compound & space group & functional & result \\
\hline
CaPd$_{2}$As$_{3}$P & Imm2, no. 44 & GGA-PBEsol & volume 21.3 Å³ per atom \\
CdZn3W4O16 & P2 & GGA-PBEsol & E$_{f}$ -1.96 eV atom⁻¹ \\